{"formula": "the reaction H2* → 2 H* on Ir(111) precovered with 1.9 CH2CHCH2 per nm²", "case": "1.03 nm² cell", "xc": "rev-vdW-DF2", "remark": "the saddle is mainly another motion than the bond's breaking", "d(H–H) at the saddle point for the bond being cleaved [Å]": 0.77, "modulus of the imaginary harmonic frequency of the transition structure on a rigid slab [cm-1]": 375, "Q_ads^TS (Bader, net) [e]": 0.00, "zero-point energy correction to the forward activation energy [eV]": 0.00}
{"formula": "reaction H2* → 2 H* on Si-terminated tetragonal MoSi2(112) precovered with 16.9 F per nm²", "case": "1.24 nm² cell", "xc": "rev-vdW-DF2", "remark": "the barrier may be too high, as the path starts above the reactants' lowest state; the surface itself rearranges; the layer rearranges into a higher form than its reference, and a lower one may exist; may include a further rebuilding of the surface; the saddle is mainly another motion than the bond's breaking", "d(H–H) at the saddle point for the bond being cleaved [Å]": 0.77, "modulus of the imaginary harmonic frequency of the transition structure on a rigid slab [cm-1]": 406, "Q_ads^TS (Bader, net) [e]": 0.03, "zero-point energy correction to the forward activation energy [eV]": 0.04}